Simulation summary

Crystal  Space group  Method  Result
C32H40Cl4N2Pd  P-1  r2SCAN+rVV10 shifted to the HSE06 gap  energy at which direct absorption first reaches 1 per micrometre 4.53 eV; computed excess of the optical onset over the energy gap 0.98 eV; energy at which direct absorption first reaches 10 per micrometre 4.57 eV; α at 589 nm (direct transitions only) 0.00 per μm; ideal solar cell efficiency for a 0.5 μm thick absorber with direct absorption only 0.0 %
Na2MnI5  Cm  hybrid DFT (HSE06)  largest sphere-integrated Mn moment magnitude 4.28 Bohr magnetons; largest sphere-integrated I moment magnitude 0.10 Bohr magnetons
Au4InGe  C2/m  DFT (r2SCAN)  mean net atomic charge of Au from Bader analysis -0.33 e; mean net atomic charge of In from Bader analysis 0.84 e; mean net atomic charge of Ge from Bader analysis 0.49 e
LiPd2S3  R-3m  r2SCAN+rVV10  volume 18.7 Å^3/atom